Calculated properties

loss of one H atom from adsorbed CH3N to the Cu(111) surface, leaving CH2N* and H* by rev-vdW-DF2 (remark: this method missed its lab check) → Ea from the adsorbed reactant 1.09 eV
amorphous In-Ga-Zn oxide (In:Ga:Zn = 2:1:1), Zn atom (bonded to 4 O at 1.95 to 2.14 Å), defect-free, quenched sample 6 by r²SCAN (remark: such values missed their lab check; a learned potential made the glass) → ⁶⁷Zn quadrupole coupling constant (C_Q) -13.2 MHz, asymmetry ηQ of the quadrupole coupling tensor 0.87
gas-phase dissociative electron attachment e⁻ + SnEt2Cl2 → SnEt2Cl + Cl⁻ by ωB97M-V//ωB97X-D3(BJ) (remark: not checked against measurements) → 0 K thermochemical threshold energy 0.50 eV
Ru(cyclo[CCHCHCHCHCH])(chd) adsorbed on Ru/Si-terminated CsCl-type RuSi(110), chd: 1,3-cyclohexadiene by r²SCAN+rVV10//rev-vdW-DF2 (remark: the same calculation in rev-vdW-DF2 missed its lab check) → E_f [reference phases: Ru(s), CH4(g), H2(g)] 13.31 eV
Mo (110), bare, reaction [C5H7O2]* + Mo(MeCp)(CO)2(NO) → [C5H7O2]Mo(MeCp)(CO)(NO)* + CO (Mo(MeCp)(CO)2(NO) = dicarbonyl(methylcyclopentadienyl)(nitrosyl)molybdenum) at a full inhibitor layer of acetylacetone (enol) (bound by Hacac → C5H7O2* + ½ H2; 3.3 per nm²), surface cell area 1.54 nm² by r²SCAN+rVV10 (remark: an unconfirmed saddle) → Bader partial charge on the reacting O atom in the transition-state structure -1.22 e, Bader partial charge on the reacting Mo atom in the transition-state structure 1.60 e, Bader partial charge on the reacting C atom in the transition-state structure 1.00 e
wurtzite AlN containing 8.33 at.% gadolinium relative to total cations, (0001) growth plane, +2% biaxial strain, disorder represented by a single quasi-random Al44Gd4N48 supercell by GGA-PBEsol (remark: not checked against measurements) → a-axis lattice constant 3.240 Å, lattice parameter c 4.962 Å
amorphous In-Ga-O with In:Ga = 1:1, O atom (bonded to 1 In and 2 Ga; 2.66 Å from the defect) at interstitial H (charge -1; as H on metal; nearest metals Ga at 1.5 Å, In at 1.9 Å, In at 3.1 Å, Ga at 3.2 Å and Ga at 3.2 Å) by LAK on r²SCAN geometries (remark: such values missed their lab check; a learned potential made the glass; usually not the lowest form at this charge) → nuclear quadrupole coupling constant C_Q of ¹⁷O 5.79 MHz
self-trapped holes (a peroxide at charge +2) in amorphous InGaZnO4, Fermi level at the conduction band minimum, against the perfect film by HSE06 (relaxed in HSE06) (remark: a learned potential made the glass; not checked against measurements, and a related check on crystals missed) → standard deviation over sites at the top of the valence band of the formation energy (charge +2) 0.35 eV, standard deviation over sites at the top of the valence band of the formation energy (charge +1) 0.20 eV
RhSi (Pnma), at stoichiometry by r²SCAN + transition-state theory with r²SCAN vibrations (remark: this method missed its lab check on diffusion in compounds; a lower path may exist) → activation energy for net-transport (non-tracer) diffusion of Rh along the c axis at 300 °C 5.30 eV, log10 D_Rh (cm²/s) at 100 °C, ∥ c, net transport, not tracer -68.8, log10 D_Rh (cm²/s) at 300 °C, ∥ c, net transport, not tracer -43.8, log10 D_Rh (cm²/s) at 400 °C, ∥ c, net transport, not tracer -36.9, Arrhenius pre-exponential term for net Rh transport diffusivity along [001], not tracer diffusivity 700 cm²/s, activation volume of the non-tracer, net-transport diffusivity of Rh in the [001] direction 0.66 atomic volumes
gaseous BMeCl2, name: dichloro(methyl)borane by ωB97M-V//ωB97X-D3(BJ) (remark: the ion is at best metastable) → B 2p weight in the excess-electron MO of the relaxed anion 46 %, Cl 3p weight in the excess-electron MO of the relaxed anion 17 %, B 2s weight in the excess-electron MO of the relaxed anion 14 %, H 1s weight in the excess-electron MO of the relaxed anion 6 %, proportion of the added electron's orbital lying outside the occupied shells of the free atoms at the optimized anion geometry 16 %, RMS orbital radius of the additional electron in the relaxed negative ion 2.0 Å
NiSi (Pnma), Cu solute, rich conditions defined by equilibrium with the elemental solids or by vacancy formation energies falling to zero, other intermetallic or compound phases disregarded by RPBE on r²SCAN geometries (remark: not checked against measurements) → activation energy for interstitial diffusion at equilibrium under Ni-rich conditions, referenced to the most stable site 3.04 eV, activation energy for interstitial diffusion at equilibrium under Si-rich conditions, referenced to the most stable site 2.66 eV
hydroxyl-covered monoclinic HfO2(001) with 7.6 bridged OH groups per nm², band of the Si-O stretch of O bonded to two Hf and Si (mixed with the skeletal bend at Si bonded to three C and O; one mode per cell) at the reacting site after the step O-H* + SiMe3(NMe2) → O-SiMe3* + HNMe2, 1.1 nm² surface cell by r²SCAN+rVV10 (remark: such values missed their lab check in r2SCAN+rVV10; the product may have lower forms) → harmonic vibrational wavenumber ν̃ 892 1/cm, harmonic frequency with H replaced by D 879 1/cm
AlMe3 adsorbed on α-cristobalite SiO2(101) with 4.9 Cl per nm², coverage 0.61 per nm², intact by ωB97M-V//r²SCAN+rVV10 (remark: not checked against measurements; counts from the monomer, though the vapour can be largely dimers; at best metastable, as a reacted form is lower in r2SCAN+rVV10) → adsorption energy (negative if bound) -0.46 eV
amorphous Al2O3 with 7.2 × 10¹⁴ F atoms/cm², etch step *AlF2 + HF(g) → *AlF2-F + H (on 1 O) (HF splitting its H-F bond), initial coordination shell of the Al atom at the site: 2 F at 1.65 and 1.72 Å, 2 O at 1.79 and 1.82 Å, supercell area 1.11 nm² by r²SCAN+rVV10 (remark: one patch of a glass that a learned potential made; one site of one small amorphous model; the surface is metastable, as it has a lower form; charges from the smooth valence density) → total Bader charge of the gas-derived atoms at the transition state -0.09 e
hydroxylated monoclinic ZrO2(001), with 7.5 bridging OH per nm², etch step *Zr + *OH + HBr(g) → *Zr-Br + H2O(g) (HBr turning OH into H2O), cell area 1.07 nm² by RPBE//r²SCAN+rVV10 (remark: not checked against measurements) → binding energy of the reactant to the surface (negative if bound) 0.05 eV, E(separated products) − E(separated reactants) -0.01 eV, reaction energy from separated reactants to separated products at the most favorable site found 0.12 eV, reaction energy ΔEr (free reactants to adsorbed products, desorption excluded) -0.40 eV, desorption energy of the gas-phase product 0.39 eV
C (Fd-3m), Nb substitutional, q = -1, S = 2/2, without phonon–carrier scattering, n_def = 1×10²⁰ cm⁻³ by HSE06 (partly with r²SCAN force constants) + T-matrix and Boltzmann transport (remark: the same calculation in r2SCAN missed its lab check on dopants that give free carriers; leaves out scattering by the defect's spin or reorientation; from a small supercell, whose images affect the defect strongly) → mean defect-induced phonon scattering rate at 4 THz 27 ns⁻¹, mean defect-induced phonon scattering rate at 6 THz 85 ns⁻¹, mean defect-induced phonon scattering rate at 8 THz 34 ns⁻¹, mean defect-induced phonon scattering rate at 12 THz 66 ns⁻¹, mean defect-induced phonon scattering rate at 16 THz 160 ns⁻¹, mean defect-induced phonon scattering rate at 24 THz 130 ns⁻¹
Ca-doped monoclinic ZrO2 (P21/c) with Ca on 6.25% of cation sites and charge-compensating vacancies on 3.12% of O sites, fully relaxed, single Zr30Ca2O62 SQS by r²SCAN+rVV10 (remark: not checked against measurements) → calculated energy gap (counting any defect levels) 3.8 eV
amorphous Ga-Zn-O with Ga:Zn = 1:2, O atom (neighbours Ga at 1.87 Å (which has 3 O), Zn at 1.94 Å (4 O), Zn at 1.95 Å (3 O); 2.6 Å from the defect) at an O vacancy holding one H (charge 0; as H on metal; the missing O was bonded to 2 Ga and 1 Zn; nearest metals Zn at 1.9 Å, Ga at 2.0 Å, Ga at 2.0 Å, Zn at 2.5 Å and Ga at 3.3 Å) by LAK on r²SCAN geometries (remark: a learned potential made the glass; it may ionize in a larger cell; this form is never the stable one in HSE06) → l = 0 component of the spin population in the atom's PAW augmentation sphere 0.005 electrons, np↑ − np↓ within the atomic PAW sphere 0.053 electrons
Pca2₁ ZrO2 with 3.12% Ce on the cation sites, stress-free, single Zr31CeO64 special quasirandom structure, collective polarization reversal through the nonpolar tetragonal intermediate by r²SCAN (remark: the same calculation in r2SCAN+rVV10 missed its lab check; real films switch at far lower fields) → ideal coercive field from the steepest point of the switching energy profile, forward 9.5 MV/cm, intrinsic switching field from the maximum slope of the energy path, backward 9.4 MV/cm
S-substituted rutile TiO2 (1 S_O per 8-f.u. cell), stress-free, space group Cm, the ideal rutile cell's axes a ≤ b, single domain at 0 K and fixed strain by DFT-LDA (remark: the same calculation in r2SCAN+rVV10 missed its lab check; the cell is polar, so this may be a frozen ferroelectric's response; undoped rutile TiO2 comes out much too soft) → mean zero-frequency dielectric permittivity ε(0) 87.8, εs along a 66.4, static dielectric constant along b 68.8, εc(0) 128
gaseous WCp⁺, quintet, cation of: (cyclopentadienyl)tungsten by r²SCAN-D4//ωB97X-D3(BJ) (remark: the singlet is spin-contaminated, so the true gap may differ much; a ground state's spin is unsure; the ion may have a lower form) → singlet energy relative to the quintet (without ZPE) 0.33 eV
reaction Ru(C6H6)(chd)* + O* → Ru(cyclo[CCHCHCHCHCH])(chd)* + OH* on Ru(0001) precovered with 5.0 O per nm², 1.59 nm² cell, chd: 1,3-cyclohexadiene by r²SCAN+rVV10//rev-vdW-DF2 (remark: the same calculation in rev-vdW-DF2 missed its lab check on clean surfaces' barriers; the barrier may be too high, as the path starts above the reactants' lowest state; a lower path, on which other bonds change too, may exist; the clean surface's cell may differ in width) → transition-state energy relative to that on the clean surface, both referenced to the gas phase 1.03 eV
4H-SiC, substitutional Y impurity at the Si site, lowest-energy configuration for each charge state by HSE (remark: the spin is unsure; not checked against measurements) → relaxation volume in charge state +1 with the Fermi level at the valence band maximum 13.4 Å3, charge-state +1 relaxation volume, Fermi level pinned to the conduction band edge 13.8 Å3, dE_f/dε_∥ ((001) biaxial strain, tension positive, charge state +1, EF = E_VBM) -425 meV/%, minimum ∂E_form/∂ε over orientations, uniaxial tension along [100] with lateral relaxation, charge state +1, Fermi level at Ev -175 meV/%, max. dE_f/dε over orientations (uniaxial stress ∥ [100], tensile ε > 0, q = +1, EF = E_VBM) -165 meV/%
H/Si(001)-(2×1), H-covered everywhere but the reaction site, reaction C2H5* → H* + C2H4(g) (β-hydride elimination; the group's β H atom goes to the Si atom that bore the alkyl) at the two atoms of one dimer (Si-C2H5 and Si-H), 2.36 nm² supercell by transition-state theory on RPBE//r²SCAN+rVV10 (remark: not checked against measurements) → log10 k (k in s⁻¹) at 400 °C -11.0, log10 k (k in s⁻¹) at 600 °C -5.4, log10 k (k in s⁻¹) at 800 °C -1.8, log10 k (k in s⁻¹) at 1000 °C 0.6
gas-phase dissociative ionization e⁻ + CrCp2 → CrCp + Cp⁺ + 2 e⁻ by ωB97M-V//ωB97X-D3(BJ) (remark: not checked against measurements) → 0 K thermochemical threshold energy 12.13 eV
wurtzite ZnO with Mg on 16.7% of the cation sites, (0001) film at 0% biaxial strain, one quasi-random Zn40Mg8O48 cell, uniform polarization reversal through the layered hexagonal structure by r²SCAN+rVV10 (remark: this method missed its lab check; real films switch at far lower fields) → ideal coercive field from the steepest point of the switching energy profile, forward 25.9 MV/cm, intrinsic switching field from the maximum slope of the energy path, backward 25.9 MV/cm
Pt (111), bare, reaction [C5H6O2]H* + HfCl4 → [C5H6O2]HfCl3* + HCl at a full inhibitor layer of acetylacetone (enol) (bound by Hacac → C5H7O2* + ½ H2; 2.4 per nm²), surface cell area 1.67 nm² by optB88-vdW//r²SCAN+rVV10 (remark: not checked against measurements) → ETS − E(separated reactants) -0.35 eV, transition-state energy relative to the adsorbed state 0.64 eV, ΔE, separated reactants → separated products -0.28 eV
an O vacancy with added N near the interface of amorphous SiO2 on amorphous InGaZnO4 (model 2), 1.3 Å into the amorphous InGaZnO4 from interface 2 by HSE (remark: one site in one model; the passivant doesn't stay bonded at the defect) → integrated spin density in charge state +4 1 μB, minimum bond length at the N atom (N–O bond), charge state +4 1.143 Å, IAO charge of the N atom, charge state +4 0.17 e, Hirshfeld spin moment of the N atom carrying the most spin, charge state +4 0.52 μB
aniline adsorbed on Ge(100)-(2×1), with one H on each dimer atom, undissociated, 0.78 molecules/nm² by r²SCAN+rVV10 (remark: not checked against measurements) → adsorption energy (negative if bound) -0.39 eV
gaseous InH3(C2H4)⁻, doublet, anion of: (ethylene)trihydridoindium by ωB97X-D3(BJ) → zero-point vibrational energy (ZPVE) 1.825 eV
the gas-phase dissociation Mo(CF3)F5 → Mo(CF3)F4 + F by r²SCAN-D4//ωB97X-D3(BJ) (remark: not checked against measurements) → ΔE_diss(0 K) 3.89 eV
Ni2Si (Pnma), off-stoichiometric, +0.2 at.% Si by r²SCAN + transition-state theory with r²SCAN vibrations (remark: this method missed its lab check on diffusion in compounds; a lower path may exist) → activation energy for net-transport (not tracer) diffusion of Si along the a axis at 300 °C 1.11 eV, log10 of the mass-transport (non-tracer) diffusion coefficient of Si along the a axis in cm²/s at 100 °C -23.5, log10 of the mass-transport (non-tracer) diffusion coefficient of Si along the a axis in cm²/s at 300 °C -17.6, log10 of the mass-transport (non-tracer) diffusion coefficient of Si along the a axis in cm²/s at 400 °C -16.2, Arrhenius prefactor of the a-axis net-transport (non-tracer) diffusivity of Si 1e-08 cm²/s, activation volume ΔV* of the net-transport diffusion coefficient of Si along a (not the tracer coefficient) -0.76 atomic volumes